Computed values

C16H12Cl2CuN2O6 [P-1] by r²SCAN+rVV10 -> N 2p electron count per atom (filled states) 3.5, VBM-referenced center of mass of the occupied N 2p partial DOS -5.39 eV, H 1s electron count per atom (filled states) 0.6, VBM-referenced center of mass of the occupied H 1s partial DOS -6.54 eV, Cu 3d electron count per atom (filled states) 9.3, VBM-referenced center of mass of the occupied Cu 3d partial DOS -2.32 eV
GaZn5Ca6 [Cmmm, No. 65] by r²SCAN -> bulk modulus B0 38 GPa
C8H7KO2Se [P21/c] by r²SCAN+rVV10 -> effective hole mass parallel to b 4.8 m_0, effective hole mass along a direction tilted 2° from the normal to the a–b plane 6.6 m_0, hole mass 2° off the a-axis 9.0 m_0
ZnSrAsBr [R-3m, No. 166] by r²SCAN+rVV10 -> electric field gradient (EFG) Vzz at strontium nuclei -0.33 ×10²¹ V/m², electric field gradient asymmetry η at the strontium nucleus 0.00, unsigned quadrupole coupling constant (QCC) of Sr 2.42 MHz, highest NQR transition frequency for Sr 0.403 MHz, electric field gradient (EFG) Vzz at zinc nuclei -0.133 ×10²¹ V/m², electric field gradient asymmetry η at the zinc nucleus 0.00
Ba2Rh2Ga [R-3m] by r²SCAN+rVV10 -> DOS at the Fermi level 0.33 per eV per atom
MgAgF6 [P-1, No. 2] by r²SCAN+SOC -> magnetocrystalline anisotropy K 0.36 MJ/m³, E_MAE 0.22 meV per magnetic atom
Ru5Hf4Sc [P4/mmm, No. 123], 99Ru Mössbauer parameters by r²SCAN -> average isomer shift relative to Ru metal -0.10 mm/s
Zn6PdTi [P4/mmm, No. 123] by r²SCAN (remark: metallic, and in good metals electrons carry most of the heat) -> bulk/shear modulus ratio 2.07, longitudinal elastic wave velocity (vl) 4.99 km/s, transverse speed of sound 2.71 km/s, average elastic wave velocity vm 3.02 km/s, θD 372 K, κ_min 0.99 W/m-K
AlGa6Sr12 [Im-3, No. 204] by r²SCAN -> on-site magnetic moment m_Sr 0.05 μ_B, on-site magnetic moment m_Ga 0.05 μ_B
α-silver aluminate by r²SCAN -> in-plane (ab) hole effective mass 1.3 m_0, mh* along c 1.5 m_0
La2MnSnSe5 [Cmc21], 119Sn Mössbauer spectrum by r²SCAN+rVV10 -> Sn isomer shift δ (vs. CaSnO3 or SnO2) 3.68 mm/s, quadrupole splitting (QS) at the Sn site 0.77 mm/s, electric field gradient (EFG) Vzz at tin nuclei -9.33 ×10²¹ V/m², electric field gradient asymmetry η at the tin nucleus 0.02
VMoPd4 [Pmmm] by r²SCAN -> heat of formation -0.20 eV atom⁻¹